Computed values

Q: What does PBE+D3(BJ) give for a vanadium dopant on a tungsten site (site 2 of 2) in Mo₂W₂SSe₇ in P3m1, no. 156 (1 out of 6) (remark: doubtful: the moment doesn't fit the electron count, so bands are partly filled on this k-mesh)?
A: The total spin moment per cell is 0.506 μB and the largest on-site spin moment is 0.225 μB.

Task: estimate the SCAN result for a neutral magnesium vacancy in MgZnO₂ (magnesium zinc oxide) in Cm, no. 8 (32-atom simulation cell, -2% equibiaxial strain parallel to (101̄0)).
Answer: total spin moment per cell 2 μB and largest on-site spin moment 0.297 μB

Q: What does r²SCAN give for a neutral mercury vacancy (site 2 of 3) in Hg₃Cd₃S₂Se₄ in P3m1, no. 156 (36-site supercell) (remark: doubtful)?
A: The total spin moment per cell is 0.441 μB and the largest on-site spin moment is 0.068 μB.

Q: What does PBE give for a nitrogen dopant on an oxygen site (site 2 of 3) in BaSrHf₂O₆ (barium strontium hafnium oxide) in Cmmm, no. 65 (16.7% N doping)?
A: The total spin moment per cell is 1 μB and the largest on-site spin moment is 0.586 μB.

Task: estimate the r²SCAN result for Sn₆Hf₂PS₁₅ in C2/m, no. 12 (middle pair).
Answer: total spin moment per cell 2 μB, largest on-site spin moment 0.384 μB and pair binding energy (negative = bound) -0.062 eV

Q: What does RPBE give for a neutral silicon vacancy in stishovite (SiO₂) (24-site supercell) (remark: doubtful: the moment doesn't fit the electron count, so bands are partly filled on this k-mesh)?
A: The total spin moment per cell is 3.247 μB and the largest on-site spin moment is 0.335 μB.

Task: estimate the LDA result for a carbon dopant on an arsenic site (site 1 of 2) in Ga₆P₃As₂Sb in P3m1, no. 156 (1 out of 6) (remark: doubtful).
Answer: total spin moment per cell 0.000 μB and largest on-site spin moment 0.000 μB

Q: What does RPBE give for an antimony dopant on a sulfur site in MnS (manganese sulfide) in R3̄m, no. 166 (1 out of 14) (remark: doubtful)?
A: The total spin moment per cell is 0.002 μB and the largest on-site spin moment is 4.069 μB.